compound  symmetry  case  functional  remark  result
Cu2ScGaO4  P-3m1  1 + 1 superlattice  GW (G0W0@PBE)  -  computed band gap 2.2 eV
CdCl2  -  sheet, two layers, parallel, Cl over a deeper Cl  LDA  -  electron affinity 4.7 eV
SnS2  -  sheet, two layers, turned 180°, S over S  r2SCAN+D3(BJ)  -  computed band gap 1.8 eV
AuNiPdIn  P3m1  -  AM05  doubtful  density of states within about 0.4 eV of the Fermi level 0.864 states/eV per atom
PdPtGeSi  Pmn21, orthorhombic  2 + 2 superlattice  PET-OMAD-S (machine-learned potential)  -  formation energy -0.6 eV/atom
GaS  -  nanosheet, two layers, parallel, S over S  PBE+D3(BJ)  -  computed band gap 2.2 eV
ZnHgS2  P3m1  -  PET-OMat-S (machine-learned potential)  -  bulk modulus 58 GPa
WMoP2Sb2  Cm, monoclinic  -  GGA-PBEsol  -  volume 18 Å³/atom
hcp Ti  -  -  r²SCAN  -  density of states within about 0.4 eV of the Fermi level 1.064 states/eV per atom
LaPd2GaSb  P4/nmm, tetragonal  1 + 1 superlattice  PET-MAD-S 1.6 (machine-learned potential)  -  formation energy -1.0 eV/atom
HfTaNb2C4  P-6m2, hexagonal  2 + 2 superlattice  GGA-PBEsol  -  density of states within about 0.4 eV of the Fermi level 0.341 states/eV per atom
Cd2ZnSe2Te  Imm2  -  Stillinger-Weber (force field)  -  volume 28 Å³/atom